First-principles data

crystal & space group & functional & remark & mixing enthalpy with respect to P63/mmc Sc$_{2}$Pb and P63/mmc Mn$_{2}$Pb [meV per atom] \\
\hline
ScMn3Pb2 & P-3m1 & MACE-MPA-0 (machine-learned potential) & not the ground state; doubtful: the cell and its end members may not have kept one structure & -72.79 \\